{"formula": "c-Si", "case": "substitutional nitrogen dopant (N_Si), neutral, off-center N, 1 unpaired electron, defect concentration 1×10²⁰ cm⁻³", "xc": "r²SCAN + T-matrix and Boltzmann transport", "remark": "this method missed its lab check; leaves out scattering by the defect's spin or reorientation", "mean phonon relaxation rate due to defect scattering at 1 THz [ns⁻¹]": 0.13, "mean phonon relaxation rate due to defect scattering at 1.5 THz [ns⁻¹]": 0.71, "mean phonon relaxation rate due to defect scattering at 2 THz [ns⁻¹]": 2.6, "mean phonon relaxation rate due to defect scattering at 3 THz [ns⁻¹]": 29, "mean phonon relaxation rate due to defect scattering at 4 THz [ns⁻¹]": 86, "mean phonon relaxation rate due to defect scattering at 6 THz [ns⁻¹]": 130}
{"formula": "monoclinic HfO2", "case": "magnesium-on-hafnium substitution (Mg_Hf), defect charge -2, concentration 1e20 cm⁻³, carrier-phonon scattering not included", "xc": "PBEsol (partly with r²SCAN force constants) + T-matrix and Boltzmann transport", "remark": "the same calculation in r2SCAN missed its lab check on dopants that give free carriers; the defect's scattering is probably a little low; the host's anharmonic force constants fit less well than usual", "mean phonon relaxation rate due to defect scattering at 1.5 THz [ns⁻¹]": 5.6, "mean phonon relaxation rate due to defect scattering at 2 THz [ns⁻¹]": 19, "mean phonon relaxation rate due to defect scattering at 3 THz [ns⁻¹]": 48, "mean phonon relaxation rate due to defect scattering at 4 THz [ns⁻¹]": 65, "mean phonon relaxation rate due to defect scattering at 6 THz [ns⁻¹]": 78, "mean phonon relaxation rate due to defect scattering at 8 THz [ns⁻¹]": 96}
{"formula": "α-Al2O3", "sg": "R-3c", "case": "In on Al's site, neutral, 1e20 defects/cm³", "xc": "r²SCAN + T-matrix and Boltzmann transport", "remark": "this method missed its lab check", "mean phonon relaxation rate due to defect scattering at 2 THz [ns⁻¹]": 1.3, "mean phonon relaxation rate due to defect scattering at 3 THz [ns⁻¹]": 13, "mean phonon relaxation rate due to defect scattering at 4 THz [ns⁻¹]": 200, "mean phonon relaxation rate due to defect scattering at 6 THz [ns⁻¹]": 130, "mean phonon relaxation rate due to defect scattering at 8 THz [ns⁻¹]": 93, "mean phonon relaxation rate due to defect scattering at 12 THz [ns⁻¹]": 110}
{"formula": "cubic BP", "case": "tungsten-on-boron substitution (W_B), 1 × 10^20 defects per cm^3, each with charge +1 and 2 unpaired electrons, no phonon scattering by free carriers", "xc": "HSE06 (partly with r²SCAN force constants) + T-matrix and Boltzmann transport", "remark": "the same calculation in r2SCAN missed its lab check on dopants that give free carriers; leaves out scattering by the defect's spin or reorientation; from a small supercell, whose images affect the defect strongly", "mean phonon relaxation rate due to defect scattering at 1.5 THz [ns⁻¹]": 2.4, "mean phonon relaxation rate due to defect scattering at 2 THz [ns⁻¹]": 20, "mean phonon relaxation rate due to defect scattering at 3 THz [ns⁻¹]": 360, "mean phonon relaxation rate due to defect scattering at 4 THz [ns⁻¹]": 49, "mean phonon relaxation rate due to defect scattering at 6 THz [ns⁻¹]": 110, "mean phonon relaxation rate due to defect scattering at 8 THz [ns⁻¹]": 180}
{"formula": "3C-SiC", "sg": "F-43m", "case": "Se on C's site, charge +2, no free-carrier scattering, 1e20 defects/cm³", "xc": "HSE06 (partly with r²SCAN force constants) + T-matrix and Boltzmann transport", "remark": "the same calculation in r2SCAN missed its lab check on dopants that give free carriers; the defect's scattering is probably a little low", "mean phonon relaxation rate due to defect scattering at 2 THz [ns⁻¹]": 0.52, "mean phonon relaxation rate due to defect scattering at 3 THz [ns⁻¹]": 4.1, "mean phonon relaxation rate due to defect scattering at 4 THz [ns⁻¹]": 31, "mean phonon relaxation rate due to defect scattering at 6 THz [ns⁻¹]": 280, "mean phonon relaxation rate due to defect scattering at 8 THz [ns⁻¹]": 100, "mean phonon relaxation rate due to defect scattering at 12 THz [ns⁻¹]": 100}
{"formula": "wurtzite AlN", "sg": "P63mc", "case": "zinc interstitial defect (Zn_i), neutral defects at 1e20 cm⁻³", "xc": "r²SCAN + T-matrix and Boltzmann transport", "remark": "this method missed its lab check", "mean phonon relaxation rate due to defect scattering at 2 THz [ns⁻¹]": 2.4, "mean phonon relaxation rate due to defect scattering at 3 THz [ns⁻¹]": 30, "mean phonon relaxation rate due to defect scattering at 4 THz [ns⁻¹]": 180, "mean phonon relaxation rate due to defect scattering at 6 THz [ns⁻¹]": 160, "mean phonon relaxation rate due to defect scattering at 8 THz [ns⁻¹]": 150, "mean phonon relaxation rate due to defect scattering at 12 THz [ns⁻¹]": 180}
{"formula": "alpha-Ga2O3", "sg": "R-3c", "case": "P on Ga's site, neutral, 1e20 defects/cm³", "xc": "PBEsol (partly with r²SCAN force constants) + T-matrix and Boltzmann transport", "remark": "the same calculation in r2SCAN missed its lab check", "mean phonon relaxation rate due to defect scattering at 1.5 THz [ns⁻¹]": 1.5, "mean phonon relaxation rate due to defect scattering at 2 THz [ns⁻¹]": 5.2, "mean phonon relaxation rate due to defect scattering at 3 THz [ns⁻¹]": 63, "mean phonon relaxation rate due to defect scattering at 4 THz [ns⁻¹]": 84, "mean phonon relaxation rate due to defect scattering at 6 THz [ns⁻¹]": 93, "mean phonon relaxation rate due to defect scattering at 8 THz [ns⁻¹]": 110}
{"formula": "wurtzite ZnO", "sg": "P63mc", "case": "sulfur-on-oxygen substitution (S_O), neutral defects at 1e20 cm⁻³", "xc": "r²SCAN + T-matrix and Boltzmann transport", "remark": "this method missed its lab check", "mean phonon relaxation rate due to defect scattering at 1.5 THz [ns⁻¹]": 1.3, "mean phonon relaxation rate due to defect scattering at 2 THz [ns⁻¹]": 8.7, "mean phonon relaxation rate due to defect scattering at 3 THz [ns⁻¹]": 34, "mean phonon relaxation rate due to defect scattering at 4 THz [ns⁻¹]": 27}
{"formula": "cubic diamond (C)", "case": "substitutional cobalt dopant (Co_C), defect charge +1, concentration 1e20 cm⁻³, carrier-phonon scattering not included", "xc": "HSE06 (partly with r²SCAN force constants) + T-matrix and Boltzmann transport", "remark": "the same calculation in r2SCAN missed its lab check on dopants that give free carriers; from a small supercell, whose images affect the defect strongly", "mean phonon relaxation rate due to defect scattering at 4 THz [ns⁻¹]": 1.3, "mean phonon relaxation rate due to defect scattering at 6 THz [ns⁻¹]": 21, "mean phonon relaxation rate due to defect scattering at 8 THz [ns⁻¹]": 730, "mean phonon relaxation rate due to defect scattering at 12 THz [ns⁻¹]": 56, "mean phonon relaxation rate due to defect scattering at 16 THz [ns⁻¹]": 87, "mean phonon relaxation rate due to defect scattering at 24 THz [ns⁻¹]": 100}
{"formula": "ZnInGaO4", "sg": "R3m", "case": "Sb on Zn's site, ordered model, charge +3, no free-carrier scattering, 1e20 defects/cm³", "xc": "HSE06 (partly with r²SCAN force constants) + T-matrix and Boltzmann transport", "remark": "the same calculation in r2SCAN missed its lab check on dopants that give free carriers; the defect's scattering is probably a little low; the real, disordered material conducts heat much less well", "mean phonon relaxation rate due to defect scattering at 0.5 THz [ns⁻¹]": 0.086, "mean phonon relaxation rate due to defect scattering at 1 THz [ns⁻¹]": 1.5, "mean phonon relaxation rate due to defect scattering at 1.5 THz [ns⁻¹]": 11, "mean phonon relaxation rate due to defect scattering at 2 THz [ns⁻¹]": 73, "mean phonon relaxation rate due to defect scattering at 3 THz [ns⁻¹]": 85, "mean phonon relaxation rate due to defect scattering at 4 THz [ns⁻¹]": 110}
{"formula": "zinc-blende Ge0.5Si0.5", "sg": "F-43m", "case": "fluorine interstitial defect (F_i), ordered approximant, net defect charge -1 e, 1×10²⁶ defects/m³, e-ph scattering omitted", "xc": "HSE06 (partly with r²SCAN force constants) + T-matrix and Boltzmann transport", "remark": "the same calculation in r2SCAN missed its lab check on dopants that give free carriers; the real, disordered material conducts heat much less well", "mean phonon relaxation rate due to defect scattering at 0.5 THz [ns⁻¹]": 0.0040, "mean phonon relaxation rate due to defect scattering at 1 THz [ns⁻¹]": 0.071, "mean phonon relaxation rate due to defect scattering at 1.5 THz [ns⁻¹]": 0.44, "mean phonon relaxation rate due to defect scattering at 2 THz [ns⁻¹]": 2.3, "mean phonon relaxation rate due to defect scattering at 3 THz [ns⁻¹]": 30, "mean phonon relaxation rate due to defect scattering at 4 THz [ns⁻¹]": 24}
{"formula": "diamond-cubic Ge", "sg": "Fd-3m", "case": "substitutional lithium dopant (Li_Ge), 1 × 10^20 defects per cm^3, each with charge -1 and 2 unpaired electrons, no phonon scattering by free carriers", "xc": "r²SCAN + T-matrix and Boltzmann transport", "remark": "this method missed its lab check on dopants that give free carriers; leaves out scattering by the defect's spin or reorientation; rough, as its electronic state depends on the k-points; rough, as an atom is too loosely held to be harmonic", "mean phonon relaxation rate due to defect scattering at 0.5 THz [ns⁻¹]": 0.28, "mean phonon relaxation rate due to defect scattering at 1 THz [ns⁻¹]": 7.5, "mean phonon relaxation rate due to defect scattering at 1.5 THz [ns⁻¹]": 160, "mean phonon relaxation rate due to defect scattering at 2 THz [ns⁻¹]": 110, "mean phonon relaxation rate due to defect scattering at 3 THz [ns⁻¹]": 86, "mean phonon relaxation rate due to defect scattering at 4 THz [ns⁻¹]": 140}
{"formula": "bixbyite In2O3", "sg": "Ia-3", "case": "Fe on In's site, S6-symmetric In site, charge +2, 3 unpaired electrons, no free-carrier scattering, 1e20 defects/cm³", "xc": "r²SCAN + T-matrix and Boltzmann transport", "remark": "this method missed its lab check on dopants that give free carriers; the defect's scattering is probably a little low; leaves out scattering by the defect's spin or reorientation; the change in the bonds probably reaches beyond the atoms calculated", "mean phonon relaxation rate due to defect scattering at 0.5 THz [ns⁻¹]": 0.035, "mean phonon relaxation rate due to defect scattering at 1 THz [ns⁻¹]": 0.50, "mean phonon relaxation rate due to defect scattering at 1.5 THz [ns⁻¹]": 2.3, "mean phonon relaxation rate due to defect scattering at 2 THz [ns⁻¹]": 6.8, "mean phonon relaxation rate due to defect scattering at 3 THz [ns⁻¹]": 51, "mean phonon relaxation rate due to defect scattering at 4 THz [ns⁻¹]": 84}
{"formula": "MgO", "sg": "Fm-3m", "case": "zinc-on-magnesium substitution (Zn_Mg), neutral defects at 1e20 cm⁻³", "xc": "PBEsol (partly with r²SCAN force constants) + T-matrix and Boltzmann transport", "remark": "the same calculation in r2SCAN missed its lab check", "mean phonon relaxation rate due to defect scattering at 2 THz [ns⁻¹]": 0.43, "mean phonon relaxation rate due to defect scattering at 3 THz [ns⁻¹]": 4.1, "mean phonon relaxation rate due to defect scattering at 4 THz [ns⁻¹]": 46, "mean phonon relaxation rate due to defect scattering at 6 THz [ns⁻¹]": 84, "mean phonon relaxation rate due to defect scattering at 8 THz [ns⁻¹]": 30, "mean phonon relaxation rate due to defect scattering at 12 THz [ns⁻¹]": 28}
{"formula": "wurtzite GaN", "case": "antimony-on-gallium substitution (Sb_Ga), defect charge +2, concentration 1e20 cm⁻³, carrier-phonon scattering not included", "xc": "PBEsol (partly with r²SCAN force constants) + T-matrix and Boltzmann transport", "remark": "the same calculation in r2SCAN missed its lab check on dopants that give free carriers; the defect's scattering is probably a little low", "mean phonon relaxation rate due to defect scattering at 1 THz [ns⁻¹]": 0.041, "mean phonon relaxation rate due to defect scattering at 1.5 THz [ns⁻¹]": 0.24, "mean phonon relaxation rate due to defect scattering at 2 THz [ns⁻¹]": 0.91, "mean phonon relaxation rate due to defect scattering at 3 THz [ns⁻¹]": 8.7, "mean phonon relaxation rate due to defect scattering at 4 THz [ns⁻¹]": 59, "mean phonon relaxation rate due to defect scattering at 6 THz [ns⁻¹]": 33}
{"formula": "cubic GaP", "case": "magnesium interstitial defect (Mg_i), defect charge +2, concentration 1e20 cm⁻³, carrier-phonon scattering not included", "xc": "HSE06 (partly with r²SCAN force constants) + T-matrix and Boltzmann transport", "remark": "the same calculation in r2SCAN missed its lab check on dopants that give free carriers; the defect's scattering is probably a little low", "mean phonon relaxation rate due to defect scattering at 0.5 THz [ns⁻¹]": 0.0033, "mean phonon relaxation rate due to defect scattering at 1 THz [ns⁻¹]": 0.073, "mean phonon relaxation rate due to defect scattering at 1.5 THz [ns⁻¹]": 0.61, "mean phonon relaxation rate due to defect scattering at 2 THz [ns⁻¹]": 3.8, "mean phonon relaxation rate due to defect scattering at 3 THz [ns⁻¹]": 60}